Q: What does the study of doping limits (r2SCAN, against HSE06's band edges) give for ilmenite CdSnO₃?
A: The VBM-referenced Fermi energy at the hole-doping limit is 1.79 eV and the n-type pinning energy below the CBM is -1.46 eV.

Task: estimate the r2SCAN+rVV10 result for CuCrAs₂S₆ in No. 14.
Answer: G-modulus 21 GPa and tensile modulus 53 GPa